Calculated properties

## amorphous In-Ga-Zn oxide (In:Ga:Zn = 5:1:6), O atom (neighbours Zn at 1.94 Å (which has 4 O), Zn at 1.96 Å (4 O), Zn at 1.96 Å (4 O), In at 2.28 Å (6 O); 3.84 Å from the defect) at an O vacancy holding one H (charge +1; as H on metal; the missing O was bonded to 2 In and 2 Zn; nearest metals Zn at 2.0 Å, In at 2.2 Å, Zn at 2.2 Å, In at 2.3 Å and Ga at 3.7 Å)
LAK on r²SCAN geometries results
remark: such values missed their lab check; a learned potential made the glass
¹⁷O NMR quadrupolar coupling parameter C_Q: 1.51 MHz
asymmetry parameter η of the electric field gradient tensor: 0.61

## amorphous ternary oxide containing indium and zinc in a mole ratio of 1 to 3, In atom (bonded to 6 O; 3.51 Å from the defect) at interstitial H (charge -1; as H on metal; nearest metals In at 2.0 Å, In at 2.1 Å, Zn at 2.4 Å, Zn at 2.6 Å and Zn at 2.7 Å)
LAK on r²SCAN geometries results
remark: such values missed their lab check, which had only other elements; a learned potential made the glass; usually not the lowest form at this charge
quadrupole coupling constant C_Q of ¹¹⁵In: 153 MHz

## SiH4 adsorbed on hydroxylated wurtzite ZnO(0001) with 5.6 bridging OH per nm², coverage 0.92 per nm², reacted: split into SiH3 (on O) and H (on Zn), 1 Si-H bond opened
HSE06-D3//r²SCAN+rVV10 results
remark: not checked against measurements; the slab has an unscreened polarization field; other products may be lower
E_ads for reactive adsorption from the gas phase (negative if exothermic): -1.51 eV

## hydroxylated monoclinic ZrO2(-111), with 4.5 bridging OH per nm², reaction O-H* + Hf(NEtMe)4 → O-Hf(NEtMe)3* + HNEtMe (first ligand exchange), 1.33 nm² cell
transition-state theory on HSE06-D3(BJ)//r²SCAN+rVV10 results
remark: r2SCAN+rVV10 missed its lab check on barriers; crowded by its periodic images
log10 of the rate coefficient in s⁻¹ for crossing the barrier out of the adsorbed state at 100 °C: 9.8
log10 of the rate coefficient in s⁻¹ for crossing the barrier out of the adsorbed state at 200 °C: 10.5
log10 of the rate coefficient in s⁻¹ for crossing the barrier out of the adsorbed state at 300 °C: 10.9
log10 of the rate coefficient in s⁻¹ for crossing the barrier out of the adsorbed state at 400 °C: 11.2